At the r2SCAN level, the B$_{2}$CaPt$_{6}$(10$\bar{1}$1) surface in P6/mmm (7.2 Å thin film) shows a surface energy σ of 1.79 J/m^2.
At the BEEF-vdW level, the (010) surface of PtAg3 in C2/m (8.5 Å film) (remark: doubtful: it includes the strain energy of another functional's geometry) shows a surface energy σ of 1.02 J/m^2.
At the r²SCAN+rVV10 level, the MgNi$_{5}$(010) surface in Cmmm (10.7 Å thin film) shows a surface energy σ of 2.85 J/m^2.
According to MACE-MPA-0 (machine-learned potential), the AuMg$_{2}$Rh(110) surface in P4/mmm (13.7 Å thin film) has a surface energy σ of 1.05 J/m^2.
According to HSE06, the BaPtSiSr(11$\bar{2}$0) surface in R3m (8.5 Å thin film) (remark: doubtful: it includes the strain energy of another functional's geometry) has a surface energy σ of 0.60 J/m^2.
At the r2SCAN level, the ordered In$_{0.8}$Al$_{0.2}$Sb(100) surface in I$\bar{4}$m2 (6.9 Å thin film) shows a surface energy σ of 0.50 J/m^2.
According to PET-OMat-S (machine-learned potential), the Ni$_{3}$Si$_{4}$Ti$_{2}$(11$\bar{2}$0) surface in P$\bar{3}$m1 (3.8 Å thin film) has a surface energy σ of 1.56 J/m^2.
At the PET-OMAD-S (machine-learned potential) level, the AlNSiTi(10$\bar{1}$0) surface in P6$_{3}$mc (4.9 Å thin film) (remark: doubtful: the cells may differ in a second way, such as a distortion that only some of them made, so their differences needn't come from the stated change) shows a surface energy σ of 1.50 J/m^2.
At the r²SCAN+SOC level, the As$_{2}$Ca$_{2}$Pt(001) surface in C2/m (9.6 Å thin film) (remark: doubtful: it includes the strain energy of another functional's geometry) shows a surface energy σ of 0.59 J/m^2.
According to PBEsol, the Ba$_{3}$C$_{3}$IrN$_{3}$(0001) surface in P6$_{3}$/m (5.7 Å thin film) has a surface energy σ of 0.53 J/m^2.
At the r2SCAN level, the Au$_{2}$PSr(100) surface in I$\bar{4}$m2 (4.3 Å thin film) shows a surface energy σ of 0.79 J/m^2.
At the PET-OMAD-S (machine-learned potential) level, the (010) surface of Au3In4Sb2 in Immm (4.7 Å film) shows a surface energy σ of 0.50 J/m^2.